SrPdAg4 [F-43m, #216], Vac_Ag^× defect, 24-atom host supercell by SCAN+rVV10 → electronic density of states near the Fermi level (within about 0.4 eV) 0.295 states/eV per atom
ScPdAuAg [I-4m2], neutral H interstitial, 32-atom cell by HISS → electronic density of states near the Fermi level (within about 0.4 eV) 0.282 states/eV per atom
HfTiMo2N4 [C2/m] by HSEsol → electronic density of states near the Fermi level (within about 0.4 eV) 0.303 states/eV per atom
NiCu5In2 [P4/mmm, #123] by DFT-r2SCAN → electronic density of states near the Fermi level (within about 0.4 eV) 0.373 states/eV per atom
V2W5C2N5 [P3m1], Ti substituting for W (site 3 of 5), 20% Ti by WC → electronic density of states near the Fermi level (within about 0.4 eV) 0.445 states/eV per atom
Au12CuIn3 [P4/mmm, #123] by OFR2 → electronic density of states near the Fermi level (within about 0.4 eV) 0.329 states/eV per atom
V12Ir3Rh [Fm-3, #202] by DFT-PBEsol → electronic density of states near the Fermi level (within about 0.4 eV) 0.844 states/eV per atom, ΔH_mix relative to V3Ir (Pm-3n) and V3Rh (Pm-3n) 0.130 meV/atom
Nb10Si7 [P-31m, #162], Zn_Si defect (6-fold site), 1 out of 14 by DFT-HSE06 → electronic density of states near the Fermi level (within about 0.4 eV) 0.382 states/eV per atom
SrCa7 [Fm-3m], Y substituting for Sr, 1 in 4 by DFT-HSE06 → electronic density of states near the Fermi level (within about 0.4 eV) 0.939 states/eV per atom
PdNi3GeSi3 [R3, #146], Vac_Ni^× defect, 32-atom host supercell by HSE12s (remark: doubtful: the average over energy may be far from the value at the Fermi level itself, and can even change the other way) → electronic density of states near the Fermi level (within about 0.4 eV) 0.267 states/eV per atom
hexagonal close-packed Ni, Al_Ni defect, 1 out of 36 by DFT-PBEsol → electronic density of states near the Fermi level (within about 0.4 eV) 1.572 states/eV per atom, spin polarization P close to the Fermi level -65.87 %, maximum local spin moment 0.682 μB
Ni4Au2CuAg2 [C2/m] by DFT-r2SCAN → electronic density of states near the Fermi level (within about 0.4 eV) 0.945 states/eV per atom, spin polarization P close to the Fermi level -59.40 %, maximum local spin moment 0.512 μB, ΔH_mix relative to Ni4Au2Ag3 (C2/m) and Ni4Au2Cu3 (C2/m) -4.190 meV/atom
Ti2Nb3CN4 [P-6m2, #187] by r2SCAN+SOC → electronic density of states near the Fermi level (within about 0.4 eV) 0.440 states/eV per atom
MgScGa [P31m, #157], Si_Ga defect (next to 6 Mg and 3 Sc), 1 out of 9 by DFT-HSE06 → electronic density of states near the Fermi level (within about 0.4 eV) 0.375 states/eV per atom
Zr6NbBi [Amm2, #38] by DFT-PBEsol → electronic density of states near the Fermi level (within about 0.4 eV) 1.224 states/eV per atom, GH 25.36 GPa, E_VRH 70.38 GPa, maximum zone-centre vibrational frequency of the computational cell 199.8 cm-1, isotropic Poisson ratio (VRH) 0.388, longitudinal sound velocity vl (polycrystalline) 4.125 km s⁻¹
LuPdAl [P31m, #157], Ni_Pd defect (6-fold site), 1 out of 9 by DFT-r2SCAN → electronic density of states near the Fermi level (within about 0.4 eV) 0.593 states/eV per atom
Ni3GeS2Se2 [C2, #5], Au_Ni defect (site 2 of 2), 1 out of 12 by DFT-PBEsol → electronic density of states near the Fermi level (within about 0.4 eV) 0.727 states/eV per atom
Y2Ir3Zn [R-3m], Rh substituting for Ir, 1 in 12 by r2SCAN+rVV10 → electronic density of states near the Fermi level (within about 0.4 eV) 0.652 states/eV per atom
InBi2Te4 [R-3m, #166] by SCAN → electronic density of states near the Fermi level (within about 0.4 eV) 0.328 states/eV per atom
HfPd2Au [P4/mmm, #123] by DFT-r2SCAN → electronic density of states near the Fermi level (within about 0.4 eV) 0.319 states/eV per atom
VRh2Ga [P4/mmm, #123], neutral antisite vanadium on the gallium sublattice, 32-atom host supercell by DFT-PBEsol → electronic density of states near the Fermi level (within about 0.4 eV) 0.732 states/eV per atom
TiNb5Co8Ag2 [P2/m] by DFT-PBEsol → electronic density of states near the Fermi level (within about 0.4 eV) 0.909 states/eV per atom, spin polarization P close to the Fermi level 5.21 %, maximum local spin moment 0.995 μB, ΔH_mix relative to Ti3Co4Ag (R-3m) and Nb3Co4Ag (R-3m) -4.925 meV/atom
Nb2GaC MAX phase [P63/mmc], Sn substituting for Ga, 1 in 8 by DFT-r2SCAN → electronic density of states near the Fermi level (within about 0.4 eV) 0.399 states/eV per atom
HfNi2Si2 [I4/mmm, #139], Au_Hf defect, 1 out of 5 by DFT-PBEsol → electronic density of states near the Fermi level (within about 0.4 eV) 0.527 states/eV per atom
TaNi6In [P4/mmm, #123], Mn_Ni defect (next to 2 In, 8 Ni and 2 Ta), 1 out of 24 by DFT-PBEsol → electronic density of states near the Fermi level (within about 0.4 eV) 0.486 states/eV per atom, spin polarization P close to the Fermi level -24.12 %, cell spin magnetic moment 3.245 μB, maximum local spin moment 2.746 μB
LaRh2NiGa4 [R-3m, #166] by DFT-PBEsol → electronic density of states near the Fermi level (within about 0.4 eV) 0.477 states/eV per atom
Ba2Sr3Al5Sn [P-6m2], Zn substituting for Al (3-fold site), 1 in 20 by HSE12s (remark: doubtful) → electronic density of states near the Fermi level (within about 0.4 eV) 0.305 states/eV per atom
Ca2Pd2Cu [Immm] by DFT-HSE06 → electronic density of states near the Fermi level (within about 0.4 eV) 0.279 states/eV per atom
Ir2CuZn [P4mm, #99] by DFT-PBEsol → electronic density of states near the Fermi level (within about 0.4 eV) 0.713 states/eV per atom
La2Au4CuGa3 [P-4m2], Pd substituting for Au (site 3 of 3), 5% Pd by DFT-r2SCAN → electronic density of states near the Fermi level (within about 0.4 eV) 0.517 states/eV per atom
Ti3SiO [Cmcm, #63], As_Si defect, 1 out of 6 by vdW-DF3-opt2 → electronic density of states near the Fermi level (within about 0.4 eV) 0.537 states/eV per atom
BaLaAl2Ge2 [P-3m1], Ga substituting for Al, 1 in 8 by DFT-PBEsol → electronic density of states near the Fermi level (within about 0.4 eV) 0.453 states/eV per atom